Calculated properties

Task: estimate the r2SCAN+U+rVV10 result for monoclinic RbCdFe2Cl8 (C2/m).
Answer: formation energy -1.3 eV per atom

Q: What does r²SCAN give for monoclinic K3Cd2PuO6 (C2/m)?
A: The formation energy is -2.0 eV per atom.

Task: estimate the r²SCAN result for monoclinic Y2Fe2Ga2C (C2/m).
Answer: formation energy -0.5 eV per atom

Task: estimate the r²SCAN result for trigonal Hg3ZrS2F6 (P-3m1).
Answer: formation energy -2.3 eV per atom

Task: estimate the r2SCAN+rVV10 result for orthorhombic RbBaBr3 (Pnma).
Answer: formation energy -2.3 eV per atom

Task: estimate the r²SCAN result for tetragonal AgAl4 (I4/m).
Answer: formation energy 0.0 eV per atom

Task: estimate the r²SCAN result for monoclinic KBiP4O12 (P21/c).
Answer: formation energy -2.3 eV per atom

Q: What does r²SCAN give for TlPuVO6 (C2)?
A: The formation energy is -2.4 eV per atom.

Q: What does r²SCAN give for RaHg4F12 (Im-3m)?
A: The formation energy is -1.9 eV per atom.

Task: estimate the r2SCAN+U result for monoclinic Na2SrCoV2O8 (P21/c).
Answer: formation energy -2.4 eV per atom

Q: What does r²SCAN give for orthorhombic Mn3Pd5 (Cmmm)?
A: The formation energy is -0.5 eV per atom.

Task: estimate the r²SCAN result for trigonal Y9In3C2 (P-3m1).
Answer: formation energy -0.6 eV per atom

Q: What does r²SCAN give for CrPd2Cu (P4/mmm)?
A: The formation energy is -0.1 eV per atom.

Task: estimate the r²SCAN result for orthorhombic Mg2RuIn (Imm2).
Answer: formation energy -0.1 eV per atom

Q: What does r²SCAN give for AgInO(SeO4) (C2/c)?
A: The formation energy is -0.9 eV per atom.

Task: estimate the r²SCAN result for monoclinic Ti2FeP (P21/m).
Answer: formation energy -0.7 eV per atom

Q: What does r²SCAN give for tetragonal VCrPd (P4/nmm)?
A: The formation energy is -0.1 eV per atom.

Task: estimate the r²SCAN result for orthorhombic ScFe6Zn6 (Immm).
Answer: formation energy 0.0 eV per atom

Q: What does r²SCAN give for trigonal NaNpTiO6 (P-31c)?
A: The formation energy is -2.7 eV per atom.

Task: estimate the r²SCAN result for tetragonal RbK2PtO4 (I-4m2).
Answer: formation energy -1.2 eV per atom

Q: What does r²SCAN give for orthorhombic Sc4SbSe2 (Cmcm)?
A: The formation energy is -1.4 eV per atom.

Task: estimate the r²SCAN result for cubic Cs3CrH6 (Fm-3m).
Answer: formation energy -0.3 eV per atom

Q: What does r²SCAN give for tetragonal Hf3TaRh2 (P4/mmm)?
A: The formation energy is -0.6 eV per atom.

Task: estimate the r2SCAN+rVV10 result for monoclinic C13H11N3O3S (C2).
Answer: formation energy -0.1 eV per atom